DFT results

| Formula | Space group | Case | Method | Remark | Result |
|---|---|---|---|---|---|
| AlN | - | defect pair of B replacing Al and Y replacing Al, charge 0, atom: B with 3 N at 1.47 to 1.55 Å, part of the defect | HSE06 ΔSCF on r2SCAN geometries | such values missed their lab check, which had only other elements | B 1s core-level binding energy shift relative to substitutional B on the Al site in charge state 0 -0.14 eV |
| zinc-blende SiGe | F4̄3m, cubic | defect pair of B replacing Si and Sb replacing Si, an ordered alloy, charge 0, atom: B with 4 Ge at 2.12 to 2.14 Å, part of the defect | r2SCAN ΔSCF | such values missed their lab check, which had only other elements; one k-point can split like atoms by about 0.3 eV | B 1s core-level binding energy shift relative to substitutional B on the Ge site in charge state -1 0.69 eV; initial-state contribution to the B 1s core-level shift relative to substitutional B on the Ge site in charge state -1 0.90 eV; final-state contribution to the B 1s core-level shift relative to B on the Ge site in charge state -1 -0.21 eV |
| Ge | - | defect pair of a substitutional B atom and Li at an interstitial site, at the measured lattice, charge 0, atom: B with 4 Ge at 2.15 to 2.19 Å and 1 Li at 2.29 Å, part of the defect | HSE06 ΔSCF on r2SCAN geometries | such values missed their lab check, which had only other elements; one k-point can split like atoms by about 0.3 eV | B 1s core-level binding energy shift relative to substitutional B on the Ge site in charge state -1 0.43 eV |
| c-BN | - | defect pair of S replacing N and H at an interstitial site, charge 0, atom: B with 1 H at 1.14 Å, 3 N at 1.57 Å and 1 S at 2.00 Å, 1.1 Å from the defect | PBEsol ΔSCF on r2SCAN geometries | such values missed their lab check, which had only other elements | B 1s core-level shift relative to the perfect crystal -1.21 eV |
| 4H-SiC | - | defect pair of B replacing Si and Sc replacing Si, 4H polytype, charge 0, on the Si site with 4 C at 1.88 to 1.89 Å, atom: B with 4 C at 1.61 to 1.84 Å, part of the defect | r2SCAN ΔSCF | such values missed their lab check, which had only other elements | B 1s core-level binding energy shift relative to substitutional B on the Si site in charge state -1 0.75 eV; initial-state contribution to the B 1s core-level shift relative to substitutional B on the Si site in charge state -1 0.64 eV; final-state contribution to the B 1s core-level shift relative to B on the Si site in charge state -1 0.11 eV |